DFT results

- N₂ on the (0001) surface of ruthenium precovered with 5.9 CH₃ species per nm², slab area 1.02 × 10⁻¹⁴ cm² per cell: optB88-vdW//rev-vdW-DF2 (remark: the same calculation in rev-vdW-DF2 missed its lab check on clean surfaces) adsorption energy (negative if bound) -0.98 eV, change in adsorption energy from the clean surface (positive if weaker) -0.25 eV